crystal; space group; case; theory; strain perpendicular to the (0001) plane [%]
trigonal MoSTe; P3m1; ε_biax = +0.5% in the (0001) plane; PBE+D3(BJ); -0.208